First-principles data

## am-InGaZnO4, O atom (bonded to 2 In, 1 Ga and 1 Zn; 3.54 Å from the defect) at an O vacancy (charge 0; the missing O was bonded to 2 In and 2 Ga; nearest metals In at 1.6 Å, Ga at 2.0 Å, Ga at 2.4 Å, In at 2.6 Å and Zn at 2.9 Å)
r²SCAN results
remark: such values missed their lab check; a learned potential made the glass
quadrupole coupling C_Q of ¹⁷O: -1.84 MHz
field-gradient asymmetry η: 0.70

## In-Ga-Zn oxide (amorphous, 4:2:3 metal atomic ratio), O atom (bonded to 2 In and 1 Ga; 2.70 Å from the defect) at an O vacancy (charge 0; the missing O was bonded to 2 In and 1 Ga; nearest metals Ga at 1.6 Å, In at 1.8 Å, In at 1.9 Å, In at 3.1 Å and Ga at 3.3 Å)
HSE06 on r2SCAN geometries results
remark: such values missed their lab check; a learned potential made the glass
quadrupole coupling C_Q of ¹⁷O: 4.64 MHz

## amorphous In-Ga-Zn oxide (In:Ga:Zn = 2:2:1), O atom (bonded to 1 In, 1 Ga and 1 Zn; 1.69 Å from the defect) at interstitial H (charge +1; as a hydroxyl; nearest metals Ga at 2.3 Å, Ga at 2.5 Å, Zn at 2.6 Å, In at 2.7 Å and Zn at 3.2 Å)
LAK on r2SCAN geometries results
remark: such values missed their lab check; a learned potential made the glass
quadrupole coupling C_Q of ¹⁷O: 4.00 MHz

## am-Ga2O3, O atom (bonded to 3 Ga; 3.46 Å from the defect) at an O vacancy (charge 0; the missing O was bonded to 4 Ga; nearest metals Ga at 1.5 Å, Ga at 1.8 Å, Ga at 2.3 Å, Ga at 2.3 Å and Ga at 3.4 Å)
LAK on r2SCAN geometries results
remark: such values missed their lab check; a learned potential made the glass
quadrupole coupling C_Q of ¹⁷O: 5.13 MHz

## amorphous In-Ga-Zn oxide (In:Ga:Zn = 1:3:6), O atom (bonded to 1 Ga and 3 Zn; 2.99 Å from the defect) at an O vacancy (charge 0; the missing O was bonded to 1 Ga and 3 Zn; nearest metals Ga at 1.6 Å, Zn at 1.6 Å, Zn at 1.9 Å, Zn at 2.5 Å and Zn at 3.3 Å)
HSE06 on r2SCAN geometries results
remark: such values missed their lab check; a learned potential made the glass
quadrupole coupling C_Q of ¹⁷O: 3.81 MHz

## In-Ga-Zn oxide (amorphous, 1:3:2 metal atomic ratio), O atom (bonded to 1 Ga and 3 Zn at 1.85 to 2.25 Å), defect-free, quenched sample 4
r2SCAN with semicore states results
remark: such values missed their lab check; a learned potential made the glass
quadrupole coupling C_Q of ¹⁷O: -1.76 MHz

## amorphous Ga-Zn oxide (Ga:Zn = 1:1), O atom (bonded to 1 Ga and 2 Zn; 3.97 Å from the defect) at an O vacancy holding one H (charge +1; as H on metal; the missing O was bonded to 2 Ga and 1 Zn; nearest metals Zn at 1.9 Å, Ga at 2.1 Å, Ga at 2.2 Å, Ga at 3.2 Å and Zn at 3.2 Å)
HSE06 on r2SCAN geometries results
remark: such values missed their lab check; a learned potential made the glass
quadrupole coupling C_Q of ¹⁷O: 5.28 MHz

## amorphous In-Ga mixed oxide with a molar In-to-Ga ratio of 1:2, O atom (bonded to 1 In and 2 Ga at 1.89 to 2.25 Å), defect-free, quenched sample 2
r²SCAN results
remark: such values missed their lab check; a learned potential made the glass
quadrupole coupling C_Q of ¹⁷O: -3.16 MHz
field-gradient asymmetry η: 0.87

## amorphous In-Zn mixed oxide with a molar In-to-Zn ratio of 1:1, O atom (bonded to 2 In and 2 Zn; 3.98 Å from the defect) at an O vacancy holding one H (charge +1; as H on metal; the missing O was bonded to 3 In and 1 Zn; nearest metals Zn at 1.9 Å, In at 2.2 Å, In at 2.6 Å, In at 2.7 Å and Zn at 2.7 Å)
HSE06 on r2SCAN geometries results
remark: such values missed their lab check; a learned potential made the glass
quadrupole coupling C_Q of ¹⁷O: 2.99 MHz

## amorphous In-Ga-Zn oxide (In:Ga:Zn = 10:1:1), O atom (bonded to 4 In at 2.11 to 2.31 Å), defect-free, quenched sample 1
HSE06 on r2SCAN geometries results
remark: such values missed their lab check; a learned potential made the glass
quadrupole coupling C_Q of ¹⁷O: 2.02 MHz

## In-Ga-Zn oxide (amorphous, 2:1:3 metal atomic ratio), O atom (bonded to 1 In, 2 Ga and 1 Zn at 1.84 to 2.18 Å), defect-free, quenched sample 2
r²SCAN results
remark: such values missed their lab check; a learned potential made the glass
quadrupole coupling C_Q of ¹⁷O: 2.44 MHz
field-gradient asymmetry η: 0.83

## amorphous In-Zn mixed oxide with a molar In-to-Zn ratio of 2:1, O atom (bonded to 2 In and 2 Zn at 2.03 to 2.17 Å), defect-free, quenched sample 2
HSE06 on r2SCAN geometries results
remark: such values missed their lab check; a learned potential made the glass
quadrupole coupling C_Q of ¹⁷O: -3.49 MHz

## In-Ga-Zn oxide (amorphous, 3:1:2 metal atomic ratio), O atom (neighbours Ga at 1.87 Å (which has 4 O), In at 2.17 Å (5 O), In at 2.21 Å (6 O); 2.96 Å from the defect) at an O vacancy (charge 0; the missing O was bonded to 1 In, 1 Ga and 2 Zn; nearest metals Ga at 1.7 Å, Zn at 1.8 Å, Zn at 1.9 Å, In at 2.6 Å and Ga at 3.3 Å)
HSE06 on r2SCAN geometries results
remark: such values missed their lab check; a learned potential made the glass
quadrupole coupling C_Q of ¹⁷O: 4.04 MHz
field-gradient asymmetry η: 0.40

## In-Ga-Zn oxide (amorphous, 1:1:2 metal atomic ratio), O atom (bonded to 2 Ga and 1 Zn; 3.23 Å from the defect) at interstitial H (charge +1; as a hydroxyl; nearest metals Ga at 2.5 Å, Zn at 2.6 Å, Zn at 2.6 Å, Ga at 2.7 Å and In at 2.7 Å)
LAK on r2SCAN geometries results
remark: such values missed their lab check; a learned potential made the glass
quadrupole coupling C_Q of ¹⁷O: 4.29 MHz

## amorphous In-Ga-Zn oxide (In:Ga:Zn = 4:1:1), O atom (bonded to 2 In and 1 Ga; 3.84 Å from the defect) at interstitial H (charge -1; as H on metal; nearest metals Zn at 1.6 Å, In at 1.8 Å, In at 3.0 Å, Ga at 3.2 Å and In at 3.2 Å)
r²SCAN results
remark: such values missed their lab check; a learned potential made the glass; usually not the lowest form at this charge
quadrupole coupling C_Q of ¹⁷O: 3.48 MHz
field-gradient asymmetry η: 0.54

## In-Ga-Zn oxide (amorphous, 5:1:3 metal atomic ratio), O atom (bonded to 1 In and 2 Zn; to 1 In and 3 Zn without the defect; 2.75 Å from the defect) at interstitial H (charge -1; as H on metal; nearest metals Zn at 1.7 Å, In at 1.8 Å, Zn at 2.6 Å, Zn at 3.1 Å and Ga at 3.2 Å)
HSE06 on r2SCAN geometries results
remark: such values missed their lab check; a learned potential made the glass; usually not the lowest form at this charge
quadrupole coupling C_Q of ¹⁷O: 1.42 MHz

## amorphous In-Ga mixed oxide with a molar In-to-Ga ratio of 1:5, O atom (bonded to 3 Ga; 3.55 Å from the defect) at interstitial H (charge -1; as a hydroxyl; nearest metals Ga at 2.5 Å, Ga at 2.5 Å, Ga at 2.7 Å, Ga at 3.0 Å and Ga at 3.1 Å)
HSE06 on r2SCAN geometries results
remark: such values missed their lab check; a learned potential made the glass; metals trap two of the electrons, and in HSE06 such forms are almost never as stable as charge +1; includes a lasting rearrangement of the glass
quadrupole coupling C_Q of ¹⁷O: 6.88 MHz

## amorphous In-Ga-Zn oxide (In:Ga:Zn = 3:1:1), O atom (bonded to 1 In, 1 Ga and 1 Zn; 2.78 Å from the defect) at an O vacancy holding two H (charge 0; as two H on metals; the missing O was bonded to 3 In; nearest metals In at 2.0 Å, In at 2.2 Å, In at 2.5 Å, Zn at 2.6 Å and In at 3.6 Å)
HSE06 on r2SCAN geometries results
remark: such values missed their lab check; a learned potential made the glass
quadrupole coupling C_Q of ¹⁷O: 4.93 MHz

## amorphous In-Ga mixed oxide with a molar In-to-Ga ratio of 1:1, O atom (bonded to 1 In and 2 Ga at 1.86 to 2.13 Å), defect-free, quenched sample 3
r²SCAN results
remark: such values missed their lab check; a learned potential made the glass
quadrupole coupling C_Q of ¹⁷O: 5.28 MHz
field-gradient asymmetry η: 0.25

## amorphous In2O3, O atom (bonded to 4 In; 2.78 Å from the defect) at interstitial H (charge +1; as a hydroxyl; nearest metals In at 2.5 Å, In at 2.6 Å, In at 2.7 Å, In at 2.7 Å and In at 2.7 Å)
HSE06 on r2SCAN geometries results
remark: such values missed their lab check; a learned potential made the glass
quadrupole coupling C_Q of ¹⁷O: -2.82 MHz

## In-Ga-Zn oxide (amorphous, 5:1:6 metal atomic ratio), O atom (bonded to 2 In and 2 Zn at 1.94 to 2.23 Å), defect-free, quenched sample 2
r2SCAN with semicore states results
remark: such values missed their lab check; a learned potential made the glass
quadrupole coupling C_Q of ¹⁷O: 2.72 MHz

## amorphous In-Zn mixed oxide with a molar In-to-Zn ratio of 5:1, O atom (bonded to 3 In and 1 Zn at 2.03 to 2.21 Å), defect-free, quenched sample 1
HSE06 on r2SCAN geometries results
remark: such values missed their lab check; a learned potential made the glass; the sign means little, as η is near 1
quadrupole coupling C_Q of ¹⁷O: 2.12 MHz

## In-Ga-Zn oxide (amorphous, 3:2:1 metal atomic ratio), O atom (bonded to 2 In and 2 Zn; to 3 In and 2 Zn without the defect; 3.13 Å from the defect) at interstitial H (charge -1; as a hydroxyl; nearest metals Ga at 2.3 Å, Zn at 2.5 Å, Ga at 2.6 Å, In at 2.8 Å and In at 2.8 Å)
r²SCAN results
remark: such values missed their lab check; a learned potential made the glass; metals trap two of the electrons, and in HSE06 such forms are almost never as stable as charge +1; includes a lasting rearrangement of the glass
quadrupole coupling C_Q of ¹⁷O: 2.10 MHz
field-gradient asymmetry η: 0.69

## amorphous In-Zn mixed oxide with a molar In-to-Zn ratio of 1:2, O atom (bonded to 1 In and 3 Zn; 2.33 Å from the defect) at an O vacancy (charge +2; the missing O was bonded to 1 In and 3 Zn; nearest metals Zn at 2.0 Å, Zn at 2.2 Å, In at 2.4 Å, Zn at 2.7 Å and Zn at 3.3 Å)
LAK on r2SCAN geometries results
remark: such values missed their lab check; a learned potential made the glass; includes a lasting rearrangement of the glass
quadrupole coupling C_Q of ¹⁷O: 1.85 MHz